First-principles data

We ran LAK on r2SCAN geometries on a Ga atom (neighbours O at 1.82, 1.83, 1.83 and 1.90 Å; nearest metal Zn at 2.97 Å; 4.44 Å from the defect) at an O vacancy (charge +1; the missing O was bonded to 1 In and 3 Zn; nearest metals In at 1.6 Å, Zn at 1.9 Å, Zn at 2.3 Å, Zn at 2.4 Å and Ga at 3.6 Å) in non-crystalline InGaZnO4 formed by cooling at 270 kelvin per picosecond (remark: a learned potential made the glass; this form is never the stable one in HSE06) and found that its s-projected atomic spin population (PAW sphere) is 0.004 electrons, its atomic p spin population (PAW sphere) is 0.007 electrons and its n_d↑ − n_d↓ in the atom's PAW sphere is 0.001 electrons.